At the PBE+D3(BJ) level, tetragonal Fe4AsPCl2 (P4mm, #99) (+2% equibiaxial strain in (001)) (remark: doubtful) shows an energy difference ΔE with respect to the unstrained lattice of 5.999 meV/atom. According to MACE-MPA-0 (machine-learned potential), tetragonal In5As3Sb2 (I-4m2, #119) (-2.4% equibiaxial strain in (001)) has an energy difference ΔE with respect to the unstrained lattice of 5.818 meV/atom and a mean in-plane stress σ_∥ (positive = tensile) of -1.213 GPa. At the GFN1-xTB (tight binding) level, monoclinic Ga4InAlN6 (Cm, #8) (shear strain of +2.25% between the [100] and [010] directions) shows an energy difference ΔE with respect to the unstrained lattice of 1.032 meV/atom and a shear stress of 1.095 GPa. At the PET-OMat-S (machine-learned potential) level, A15 PtNb3 (-1% equibiaxial strain in (001)) shows an energy difference ΔE with respect to the unstrained lattice of 4.821 meV/atom and a mean in-plane stress σ_∥ (positive = tensile) of -4.437 GPa. At the MACE-MPA-0 (machine-learned potential) level, tetragonal Cr4ZnCuO8 (I-4m2, #119) (+2.4% equibiaxial strain in (100)) (remark: doubtful) shows an energy difference ΔE with respect to the unstrained lattice of 9.175 meV/atom and a mean in-plane stress σ_∥ (positive = tensile) of 5.786 GPa. At the PET-OMat-S (machine-learned potential) level, a 2D sheet of GaInSe2 (uniaxially strained in-plane by -0.8%, normal to a shortest lattice vector) shows an energy difference ΔE with respect to the unstrained lattice of 0.330 meV/atom and a uniaxial stress as force per unit width (positive for tension) of -0.398 N/m. At the MS2 level, Ga2AlAsSb2 (Imm2) (-3% biaxial strain in the (001) plane, other dimensions held) shows an energy difference ΔE with respect to the unstrained lattice of 24.03 meV/atom and a mean in-plane stress σ_∥ (positive = tensile) of -5.160 GPa. At the PET-MAD-S 1.6 (machine-learned potential) level, cubic Hf2SrBaO6 (Fm-3m, #225) ((111) biaxial strain, ε_∥ = +1%, ε_⊥ = 0) shows an energy difference ΔE with respect to the unstrained lattice of 3.410 meV/atom and a mean in-plane stress σ_∥ (positive = tensile) of 3.745 GPa. At the PW91 level, wurtzite indium nitride (-2.25% equibiaxial strain in (11-20)) shows an energy difference ΔE with respect to the unstrained lattice of 10.47 meV/atom and a mean in-plane stress σ_∥ (positive = tensile) of -4.556 GPa. According to rigid-ion Morse (force field), Ba2SrTi3O9 (Cm) (+1% biaxial strain in the (001) plane) (remark: doubtful) has an energy difference ΔE with respect to the unstrained lattice of 2.894 meV/atom and a mean in-plane stress σ_∥ (positive = tensile) of 3.618 GPa. At the PET-OMat-S (machine-learned potential) level, bismuth-IV (-0.5% equibiaxial strain in (001)) shows an energy difference ΔE with respect to the unstrained lattice of 0.288 meV/atom and a mean in-plane stress σ_∥ (positive = tensile) of -0.289 GPa. At the PET-OMAD-S (machine-learned potential) level, Sn2Pt2S7Se (Cm) (-3% uniaxial strain along [010], other dimensions held) shows an energy difference ΔE with respect to the unstrained lattice of 5.341 meV/atom and a σ (uniaxial, tension positive) of -2.651 GPa. At the PBEsol level, rhombohedral Ru4Ge3Si (R3, #146) (-2% equibiaxial strain in (0001)) shows an energy difference ΔE with respect to the unstrained lattice of 15.69 meV/atom and a mean in-plane stress σ_∥ (positive = tensile) of -8.927 GPa. According to PET-OMAD-S (machine-learned potential), monoclinic KRbH4N2 (Pm, #6) (ε_[100] = -1.5%, uniaxial) has an energy difference ΔE with respect to the unstrained lattice of 0.234 meV/atom and a σ (uniaxial, tension positive) of -0.376 GPa. At the PBE level, tetragonal InBSb2 (P-4m2, #115) (+2% equibiaxial strain in (001)) shows an energy difference ΔE with respect to the unstrained lattice of 5.268 meV/atom and a mean in-plane stress σ_∥ (positive = tensile) of 1.589 GPa. At the MACE-MPA-0 (machine-learned potential) level, monoclinic GaInNAs (Pm, #6) ((001) biaxial strain, ε_∥ = +1%, ε_⊥ = 0) shows an energy difference ΔE with respect to the unstrained lattice of 1.951 meV/atom and a mean in-plane stress σ_∥ (positive = tensile) of 1.576 GPa.